First-principles data

Task: estimate the PET-OMat-S (machine-learned potential) result for InNi3 (space group Pmmm) (remark: without LO-TO splitting).
Answer: highest Γ-point phonon frequency 239 1/cm